First-principles data

[HSE] monoclinic arsenic tritelluride, P substitutional on As, Wyckoff position 4i, 3-fold coordinated by Te, average bond length 2.67 Å: distance between P and its nearest neighbor Te in the 0 charge state = 2.48 angstrom, Δr(P) from the lattice site, q = 0 = 0.11 angstrom